Simulation summary

compound; system; method; remark; segregation energy from a substitutional site in bulk CuAl2 (negative if bound) [eV]
Cl on the Al site at the (101)[010] symmetric tilt grain boundary in θ-CuAl2; substituted for Al where the boundary is most open, one solute atom per 0.92 nm² of grain boundary; DFT-r2SCAN; "not checked against measurements; a lower structure of the clean boundary exists; the solute relaxes over 1 Å off that site"; -1.12